Computed values

According to HSE06 hybrid DFT, a pair made of strontium at the lanthanum position and nitrogen at the oxygen position in hexagonal La2O3 (charge +3, spin 1/2, on the O site with 4 La at a mean 2.39 Å, about C1 symmetry, nucleus: Sr with 7 O at 2.42 to 2.86 Å and 1 N at 2.66 Å, part of the defect, 2.66 Å from the atom with the most spin) (remark: the isotropic part lacks core polarization) has an isotropic ⁸⁷Sr hyperfine coupling a of -3.09 MHz and an axial ⁸⁷Sr hyperfine coupling b (A∥ = a + 2b) of -0.46 MHz.